Computed values

- LiCl2 in P-1, Mg substituting for Li, 1 in 8: DFT (PBEsol) mean distance from the doped site to its 5 nearest neighbours 2.614 Å, change in volume per atom 2.366 %
- Al2 Co1 Cu3 Ti2 in Pm, No. 6, Ga-for-Al substitution (Ga_Al) (5-fold site), 1-in-8 replacement: DFT (r2SCAN) (remark: doubtful: the result may have an error that comes from the set-up or the analysis) mean distance from the doped site to its 5 nearest neighbours 2.529 Å
- titanium dioxide(B) in C2/m, No. 12, Pd-for-Ti substitution (Pd_Ti) (5-fold site), 1-in-12 replacement: hybrid DFT (HSE06) (remark: doubtful: the result may have an error that comes from the set-up or the analysis) mean distance from the doped site to its 5 nearest neighbours 1.957 Å
- F3 O3 V2 in P1, No. 1, W-for-vanadium substitution (W_V) (site 1 of 4), 1-in-12 replacement: DFT (r2SCAN) (remark: doubtful: the result may have an error that comes from the set-up or the analysis) mean distance from the doped site to its 5 nearest neighbours 1.861 Å
- vanadium pentoxide in P-1, No. 2, Ca-for-vanadium substitution (Ca_V) (5-fold site), 1-in-8 replacement: rVV10 mean distance from the doped site to its 5 nearest neighbours 2.290 Å, change in volume per atom 1.173 %
- I2 O2 Sr2 Zn1 in C2/m, No. 12, S-for-I substitution (S_I), 1-in-12 replacement: hybrid DFT (HSE06) (remark: doubtful: the result may have an error that comes from the set-up or the analysis) mean distance from the doped site to its 5 nearest neighbours 2.948 Å